DFT results

aq. HO2⁻ oxidation of GeH2(SiH3)-SiH3 (Ge-Si bond, cluster model for SiGe) (multistep oxidation pathway, [etchant] = 1 M, without additional explicit water) was studied in PBE0-D3(BJ)/SMD//B3LYP-D4 (remark: this method missed its lab check; the change with temperature is unreliable; with so few waters the separated reactants lie too high, so the etchant seems too reactive; ωB97M-V's barriers for Ge and SiGe are far above those from measured etch rates), where its log10 of the Eyring rate per bond in s⁻¹ (80 °C, 1 mol/L of etchant) equals 7.4.
the aqueous cleavage of the Ge-O bond of GeH(GeH3)2-OH (a cluster model of germanium) by H3PO4 (3 further explicit waters, etchant at 1 mol/L, associative path) was studied in ωB97M-V/C-PCM//B3LYP-D4 (remark: this method missed its lab check; the change with temperature is unreliable; rough, as its top isn't a saddle), where its log10 of the Eyring rate per bond in s⁻¹ (80 °C, 1 mol/L of etchant) equals 1.7 and its log10 of the Eyring rate per bond in s⁻¹ (160 °C, 1 mol/L of etchant) equals 2.1.
the aqueous cleavage of the Ge-Si bond of GeH(GeH3)(SiH3)-SiH3 (a cluster model of SiGe) by HF (3 further explicit waters, etchant at 1 mol/L, direct path with no adduct) was studied in r2SCAN-D4/SMD//B3LYP-D4 (remark: this method missed its lab check; the change with temperature is unreliable; ωB97M-V's barriers for Ge and SiGe are far above those from measured etch rates), where its log10 of the Eyring rate per bond in s⁻¹ (80 °C, 1 mol/L of etchant) equals -14.2.
the splitting of the silicon model compound SiH2(OH)-SiH2SiH3 at the Si-Si bond by HF in water (3 added explicit waters, c(etchant) = 1 mol/L, along the associative path) was studied in PBE0-D3(BJ)/SMD//B3LYP-D4 (remark: this method missed its lab check; the change with temperature is unreliable), where its log10 of the Eyring rate per bond in s⁻¹ (80 °C, 1 mol/L of etchant) equals -0.1.